Simulation summary

PBE+D3 run on trigonal Ag₃AuI₄ (P3m1, #156) (remark: doubtful: it includes the strain energy of another functional's geometry) finished: formation energy per atom = -0.3 eV/atom
PBE+D3(BJ) run on rhombohedral AlGa₂InO₆ (R3, #146) (remark: doubtful: it includes the strain energy of another functional's geometry) finished: formation energy per atom = -2.0 eV/atom
PBE run on tetragonal GeSe₂Sn (P4/mmm, #123) finished: formation energy per atom = -0.3 eV/atom
PBE run on tetragonal Li₄O₄V (I-4, #82) (remark: doubtful: it includes the strain energy of another functional's geometry) finished: formation energy per atom = -2.1 eV/atom
PBEsol run on TiCoSi (Pnma) finished: formation energy per atom = -0.9 eV/atom
PBE run on trigonal BaO₉Sr₂Ti₃ (P-3m1, #164) finished: formation energy per atom = -3.1 eV/atom
PBEsol run on orthorhombic CdF₃H₃Sn (Pmmm, #47) finished: formation energy per atom = -0.9 eV/atom
PBE+U run on NaCoP2O7 (C2) finished: formation energy per atom = -2.3 eV/atom